We ran r2SCAN molecular dynamics on one impact of a neutral 25 eV Ar atom on α-quartz SiO₂(0001) bearing 9.7 nm⁻² geminal silanols, OH-to-Cl exchanged at 6.3 nm⁻² (normal incidence, aimed 0.1 Å from the highest Si atom, on a line passing 1.97 Å from Cl 2.7 Å above the top and 1.32 Å from H 1.7 Å above the top, slab at 0 K, depth measured below the host's highest atom, negative above it) (remark: one trajectory, not a mean) and found that its projectile depth d(t = 37.8 fs) is -2.03 Å, its projectile depth d(t = 44.2 fs) is -1.44 Å, its projectile depth d(t = 51.1 fs) is -0.94 Å, its projectile depth d(t = 89.9 fs) is -0.58 Å, its projectile depth d(t = 211.4 fs) is -1.01 Å and its projectile depth d(t = 290.9 fs) is -1.95 Å.
We ran r2SCAN molecular dynamics on one impact of a neutral 50 eV Ar atom on adsorbate-free TiN(100) (incident at 75° from the normal, on a line that passes 1.63 Å from N at the top and 1.45 Å from Ti 0.2 Å below the top, slab at 0 K, depths below the host's highest atom, negative above it) (remark: one trajectory, not a mean) and found that its projectile depth d(t = 26 fs) is -3.09 Å, its projectile depth d(t = 30.2 fs) is -2.92 Å, its projectile depth d(t = 59.7 fs) is -1.87 Å, its projectile depth d(t = 60.5 fs) is -1.86 Å, its projectile depth d(t = 86.1 fs) is -1.93 Å and its projectile depth d(t = 121.4 fs) is -3.05 Å.
We ran r2SCAN molecular dynamics on one impact of a neutral 50 eV Ar atom on clean (100) surface of germanium with buckled dimers in a p(2×2) arrangement (straight down the normal, aimed 0.78 Å off the Ge atom sitting 3.0 Å below the top and 1.28 Å off the Ge atom sitting 4.4 Å below the top, slab at 0 K, depth measured downward from the host's highest atom, negative above) (remark: one trajectory, not a mean) and found that its projectile depth d(t = 0.8 fs) is -2.27 Å, its projectile depth d(t = 5 fs) is -1.62 Å, its projectile depth d(t = 9.2 fs) is -0.97 Å, its projectile depth d(t = 13.4 fs) is -0.32 Å, its projectile depth d(t = 17.6 fs) is 0.33 Å and its projectile depth d(t = 22 fs) is 0.98 Å.
We ran r2SCAN molecular dynamics on one impact of a neutral 25 eV Ne atom on fluorinated monoclinic HfO2(-111), with 18.3 F per nm² (incident along the normal, on a line that passes 1.14 Å from F 1.0 Å above the top and 1.30 Å from Hf 0.5 Å below the top, slab at 0 K, depths below the host's highest atom, negative above it) (remark: one trajectory, not a mean) and found that its projectile depth d(t = 31.8 fs) is 0.12 Å, its projectile depth d(t = 65.4 fs) is 1.11 Å, its projectile depth d(t = 107.3 fs) is 2.19 Å, its projectile depth d(t = 149 fs) is 2.33 Å and its projectile depth d(t = 223.6 fs) is 1.81 Å.
We ran r2SCAN molecular dynamics on one impact of a neutral 25 eV F atom on free monolayer of h-BN (vertical incidence, aimed 0.1 Å from the highest B, line passing 0.10 Å from an B and 1.38 Å from an N, both at z = 0 (the top), slab 0 K, depth below the host's top atom, negative above) (remark: one trajectory, not a mean) and found that its projectile depth d(t = 0.6 fs) is -3.06 Å, its projectile depth d(t = 4.5 fs) is -2.43 Å, its projectile depth d(t = 8.4 fs) is -1.80 Å, its projectile depth d(t = 12.3 fs) is -1.18 Å, its projectile depth d(t = 14.7 fs) is -0.91 Å and its projectile depth d(t = 28.1 fs) is -0.95 Å.
When one impact of a neutral 15 eV Ar atom on adsorbate-free MgO(100) (perpendicular impact aimed 1.09 Å off a top O and 1.11 Å off a top Mg, slab held at 0 K, depths counted downward from the highest host atom, negative above it) is calculated with r2SCAN molecular dynamics (remark: one trajectory, not a mean), the projectile depth d(t = 74.7 fs) is -0.97 Å, the projectile depth d(t = 104.7 fs) is -1.61 Å, the projectile depth d(t = 122.7 fs) is -2.24 Å, the projectile depth d(t = 136.8 fs) is -2.83 Å, the projectile depth d(t = 151.4 fs) is -3.48 Å and the projectile depth d(t = 166 fs) is -4.12 Å.
We ran r2SCAN molecular dynamics on one impact of a neutral 25 eV He atom on clean (100)-oriented tungsten surface (normal impact, aim point at in-plane distances of 1.18 and 1.79 Å from two outermost-layer W atoms, sample at 0 K, depths referenced to the topmost host atom, negative outward) (remark: one trajectory, not a mean) and found that its projectile depth d(t = 212.7 fs) is -2.90 Å.
We ran r2SCAN molecular dynamics on one impact of a neutral 50 eV Ar atom on rearranged amorphous Si₃N₄ with NH₂ and NH groups (straight down the normal, aimed 1.32 Å off the N atom sitting 3.1 Å below the top and 1.86 Å off the N atom sitting 2.8 Å below the top, slab at 0 K, depth measured downward from the host's highest atom, negative above) (remark: the slab is thin for this impact; one trajectory, not a mean; a learned potential made the glass) and found that its projectile depth d(t = 25.9 fs) is 2.64 Å, its projectile depth d(t = 32.7 fs) is 2.87 Å, its projectile depth d(t = 60.8 fs) is 2.50 Å, its projectile depth d(t = 107.5 fs) is 1.57 Å, its projectile depth d(t = 176.9 fs) is -0.02 Å and its projectile depth d(t = 219.8 fs) is -1.12 Å.
We ran r2SCAN molecular dynamics on one impact of a neutral 80 eV Ar atom on graphite(0001) (incident along the normal, aimed at a point 0.1 Å from the middle of the widest gap between the top atoms, on a line that passes 1.32 Å from C at the top and 1.36 Å from C at the top, slab at 0 K, depths below the host's highest atom, negative above it) (remark: one trajectory, not a mean) and found that its projectile depth d(t = 0.7 fs) is -3.17 Å, its projectile depth d(t = 4 fs) is -2.52 Å, its projectile depth d(t = 7.3 fs) is -1.87 Å, its projectile depth d(t = 10.8 fs) is -1.23 Å, its projectile depth d(t = 13.1 fs) is -0.85 Å and its projectile depth d(t = 14.9 fs) is -0.59 Å.
When one impact of a neutral 25 eV Kr atom on H-passivated 2×1 Si(100) surface with each dimer atom capped by a single H (straight down the normal, aimed 1.92 Å off the Si atom sitting 1.2 Å below the top and 0.14 Å off the Si atom sitting 2.5 Å below the top, slab at 0 K, depth measured downward from the host's highest atom, negative above) is calculated with r2SCAN molecular dynamics (remark: the slab is thin for this impact; one trajectory, not a mean), the projectile depth d(t = 56.2 fs) is 0.89 Å, the projectile depth d(t = 58.4 fs) is 0.99 Å, the projectile depth d(t = 137.7 fs) is 2.92 Å, the projectile depth d(t = 256.5 fs) is 3.34 Å, the projectile depth d(t = 412.7 fs) is 2.06 Å and the projectile depth d(t = 538.1 fs) is 1.69 Å.
When one impact of a neutral 15 eV Ar atom on clean (0001)-oriented ruthenium surface (target at 0 K, bombarded at normal incidence, line of incidence 0.77 Å from Ru in the surface plane and 1.30 Å from Ru 2.0 Å beneath it, depth zero at the highest host atom, negative on the vacuum side) is calculated with r2SCAN molecular dynamics (remark: one trajectory, not a mean), the projectile depth d(t = 64.8 fs) is -1.90 Å, the projectile depth d(t = 76.3 fs) is -2.40 Å, the projectile depth d(t = 87.5 fs) is -2.90 Å, the projectile depth d(t = 109.7 fs) is -3.92 Å and the projectile depth d(t = 120.8 fs) is -4.43 Å.
When one impact of a neutral 35 eV Ar atom on bare amorphous Al₂O₃ (perpendicular impact 0.1 Å from the topmost atom (O), trajectory 0.10 Å from O at the top and 1.49 Å from Al at −0.5 Å relative to the top, substrate T = 0 K, depth referenced to the highest host atom, negative values above it) is calculated with r2SCAN molecular dynamics (remark: one trajectory, not a mean; a learned potential made the glass), the projectile depth d(t = 43.5 fs) is -0.08 Å, the projectile depth d(t = 74.4 fs) is 0.44 Å, the projectile depth d(t = 156.5 fs) is 0.26 Å, the projectile depth d(t = 224.1 fs) is -0.78 Å, the projectile depth d(t = 256.2 fs) is -1.34 Å and the projectile depth d(t = 321.8 fs) is -2.46 Å.
We ran r2SCAN molecular dynamics on one impact of a neutral 35 eV Ar atom on bare p(2×2)-reconstructed Si₀.₅Ge₀.₅(100) surface with buckled dimers (incidence angle 0° from the normal, aiming point displaced 0.1 Å from the centre of the widest gap between the outermost atoms, closest approach of the incident line 0.51 Å to Ge 2.9 Å down and 1.52 Å to Ge 4.3 Å down from the top, substrate temperature 0 K, depths taken below the uppermost host atom, with negative values above it) (remark: one trajectory, not a mean) and found that its projectile depth d(t = 33.8 fs) is 1.71 Å, its projectile depth d(t = 35.4 fs) is 1.78 Å, its projectile depth d(t = 64.6 fs) is 1.71 Å, its projectile depth d(t = 102.1 fs) is 0.11 Å, its projectile depth d(t = 123.3 fs) is -1.14 Å and its projectile depth d(t = 154.6 fs) is -3.00 Å.